Simulation summary

Compound & Space group & System & Theory & Remark & Electron affinity [eV] \\
\hline
rhombohedral germanium phosphide (GeP) & R$\bar{3}$m, no. 166 & atomically thin sheet, 3-layer-thick film & optB86b-vdW & - & 4.90 \\
monoclinic copper tungstate (CuWO$_{4}$) & P2$_{1}$/c, no. 14 & (001)-oriented surface, slab thickness = 5.3 Å & HSE06 & not the ground state & 5.25 \\
hexagonal Rb$_{2}$NaAs & P6$_{3}$/mmc, no. 194 & (10$\bar{1}$0)-oriented surface, slab thickness = 9.3 Å & HSE06 & - & 2.09 \\
MgZn2S2Se & Imm2 & (100) surface, 9.7 Å film & PBEsol & - & 3.60 \\